Calculated properties

We ran PBEsol on Si: silicon with 2 Cu and 1 H added, and 1 Si removed, in charge state +1, structure 968ba9 and found that its energy referenced to the starting point is -0.49 eV.